Simulation summary

Within r2SCAN, an In atom (with a share of the trapped electrons; neighbours O at 2.13, 2.18, 2.20 and 2.23 Å; nearest metal In at 2.85 Å; 1.86 Å from the defect) at an O vacancy holding one H (charge -1; as H on metal; the missing O was bonded to 3 In; nearest metals In at 1.9 Å, In at 2.0 Å, In at 2.7 Å, Zn at 3.0 Å and Zn at 3.1 Å) in amorphous In-Zn-O with In:Zn = 2:1 (remark: a learned potential made the glass; it may ionize in a larger cell; metals trap two of the electrons, and in HSE06 such forms are almost never as stable as charge +1) is found to have an increase in s-electron count within the atomic sphere relative to the same atom without the defect of 0.10. An In atom (with a share of the trapped electrons; neighbours O at 2.11, 2.12 and 2.17 Å; nearest metal In at 2.90 Å; 3.02 Å from the defect) at interstitial H (charge -1; as a hydroxyl; nearest metals Ga at 2.4 Å, In at 2.5 Å, In at 2.8 Å, In at 3.0 Å and In at 3.6 Å) in amorphous In-Ga-Zn oxide (In:Ga:Zn = 3:2:1) was studied in r2SCAN (remark: a learned potential made the glass; it may ionize in a larger cell; metals trap two of the electrons, and in HSE06 such forms are almost never as stable as charge +1), where its increase in s-electron count within the atomic sphere relative to the same atom without the defect equals 0.17. Within r2SCAN, a Ga atom (with a share of the trapped electrons; neighbours O at 1.83, 1.91 and 1.94 Å; nearest metal Ga at 2.43 Å; 2.36 Å from the defect) at an O vacancy holding one H (charge -1; as H on metal; the missing O was bonded to 2 In and 1 Ga; nearest metals In at 1.6 Å, Ga at 2.4 Å, In at 2.4 Å, Ga at 2.8 Å and Zn at 3.1 Å) in amorphous phase of In-Ga-Zn-O with 2:3:1 cation stoichiometry (remark: a learned potential made the glass; metals trap two of the electrons, and in HSE06 such forms are almost never as stable as charge +1) is found to have an increase in s-electron count within the atomic sphere relative to the same atom without the defect of 0.06. Within r2SCAN, a Ga atom (with a share of the trapped electrons; neighbours O at 1.87, 1.92 and 1.93 Å; nearest metal Ga at 2.52 Å; 1.55 Å from the defect) at an O vacancy (charge 0; the missing O was bonded to 2 Ga and 1 Zn; nearest metals Ga at 1.5 Å, Ga at 1.6 Å, Zn at 2.4 Å, Zn at 3.1 Å and Ga at 3.2 Å) in amorphous Ga-Zn oxide (Ga:Zn = 2:1) (remark: a learned potential made the glass) is found to have an increase in s-electron count within the atomic sphere relative to the same atom without the defect of 0.09. An In atom (with a share of the trapped electrons; neighbours O at 2.12, 2.15, 2.18, 2.22 and 2.61 Å; nearest metal Ga at 2.61 Å; 3.73 Å from the defect) at interstitial H (charge -1; as a hydroxyl; nearest metals Ga at 2.3 Å, In at 2.4 Å, Ga at 2.6 Å, In at 2.6 Å and In at 3.4 Å) in amorphous In-Ga oxide (In:Ga = 3:1) was studied in r2SCAN (remark: a learned potential made the glass; it may ionize in a larger cell; metals trap two of the electrons, and in HSE06 such forms are almost never as stable as charge +1), where its increase in s-electron count within the atomic sphere relative to the same atom without the defect equals 0.11. A Ga atom (with a share of the trapped electrons; neighbours O at 1.87, 1.93 and 1.97 Å; nearest metal Ga at 2.58 Å; 2.96 Å from the defect) at interstitial H (charge -1; as a hydroxyl; nearest metals Zn at 2.6 Å, Ga at 2.6 Å, Zn at 2.7 Å, Zn at 2.8 Å and Ga at 2.9 Å) in amorphous Ga-Zn-O with Ga:Zn = 1:1 was studied in r2SCAN (remark: a learned potential made the glass; metals trap two of the electrons), where its increase in s-electron count within the atomic sphere relative to the same atom without the defect equals 0.10. A Zn atom (with a share of the trapped electrons; neighbours O at 2.05, 2.08, 2.18 and 2.42 Å; nearest metal Zn at 2.65 Å; 1.62 Å from the defect) at an O vacancy with one H 2.4 Å away (charge -1; as H on metal; the missing O was bonded to 4 Zn; the metals nearest to the vacant site are Zn at 1.6 Å, Zn at 1.6 Å, Zn at 1.8 Å, Zn at 2.3 Å and Zn at 3.2 Å) in amorphous Ga-Zn-O with Ga:Zn = 1:5 was studied in r2SCAN (remark: a learned potential made the glass; the structure isn't a minimum in HSE06; it may ionize in a larger cell; metals trap two of the electrons, and in HSE06 such forms are almost never as stable as charge +1), where its increase in s-electron count within the atomic sphere relative to the same atom without the defect equals 0.07. Within r2SCAN, an In atom (with a share of the trapped electrons; neighbours O at 2.13, 2.16, 2.16 and 2.58 Å; nearest metal Zn at 2.59 Å; 2.55 Å from the defect) at an O vacancy holding one H (charge -1; as H on metal; the missing O was bonded to 1 In, 1 Ga and 1 Zn; nearest metals Ga at 1.8 Å, Zn at 2.1 Å, In at 2.6 Å, Zn at 3.0 Å and Ga at 3.2 Å) in amorphous phase of In-Ga-Zn-O with 1:2:1 cation stoichiometry (remark: a learned potential made the glass; it may ionize in a larger cell; metals trap two of the electrons, and in HSE06 such forms are almost never as stable as charge +1) is found to have an increase in s-electron count within the atomic sphere relative to the same atom without the defect of 0.18. Within r2SCAN, an In atom (with a share of the trapped electrons; neighbours O at 2.12, 2.17 and 2.19 Å; nearest metal In at 3.19 Å; 2.94 Å from the defect) at interstitial H (charge -1; as a hydroxyl; nearest metals In at 2.6 Å, In at 2.7 Å, In at 2.7 Å, In at 2.9 Å and In at 3.5 Å) in amorphous In2O3 (remark: a learned potential made the glass; it may ionize in a larger cell; metals trap two of the electrons, and in HSE06 such forms are almost never as stable as charge +1; includes a lasting rearrangement of the glass) is found to have an increase in s-electron count within the atomic sphere relative to the same atom without the defect of 0.15. Within r2SCAN, a Ga atom (with a share of the trapped electrons; neighbours O at 1.87, 1.89 and 2.09 Å; nearest metal Zn at 2.47 Å; 1.49 Å from the defect) at an O vacancy (charge 0; the missing O was bonded to 1 In, 2 Ga and 1 Zn; nearest metals Ga at 1.5 Å, Zn at 1.7 Å, Ga at 2.3 Å, In at 2.3 Å and Ga at 3.5 Å) in amorphous phase of In-Ga-Zn-O with 1:4:1 cation stoichiometry (remark: a learned potential made the glass) is found to have an increase in s-electron count within the atomic sphere relative to the same atom without the defect of 0.13. Within r2SCAN, an In atom (with a share of the trapped electrons; neighbours O at 2.19, 2.21, 2.22, 2.49 and 2.55 Å; nearest metal In at 2.81 Å; 3.54 Å from the defect) at interstitial H (charge -1; as a hydroxyl; nearest metals Zn at 2.4 Å, In at 2.6 Å, In at 2.9 Å, In at 3.0 Å and In at 3.0 Å) in amorphous In-Zn-O with In:Zn = 5:1 (remark: a learned potential made the glass; the structure isn't a minimum in HSE06; it may ionize in a larger cell; metals trap two of the electrons, and in HSE06 such forms are almost never as stable as charge +1; includes a lasting rearrangement of the glass) is found to have an increase in s-electron count within the atomic sphere relative to the same atom without the defect of 0.11. A Ga atom (with a share of the trapped electrons; neighbours O at 1.90, 1.92 and 1.92 Å; nearest metal Ga at 2.60 Å; 2.77 Å from the defect) at an O vacancy holding one H (charge -1; as H on metal; the missing O was bonded to 1 In and 2 Ga; nearest metals Ga at 1.8 Å, Ga at 2.0 Å, In at 2.4 Å, Ga at 2.8 Å and In at 3.1 Å) in amorphous In-Ga-O with In:Ga = 2:1 was studied in r2SCAN (remark: a learned potential made the glass; it may ionize in a larger cell; metals trap two of the electrons, and in HSE06 such forms are almost never as stable as charge +1), where its increase in s-electron count within the atomic sphere relative to the same atom without the defect equals 0.15.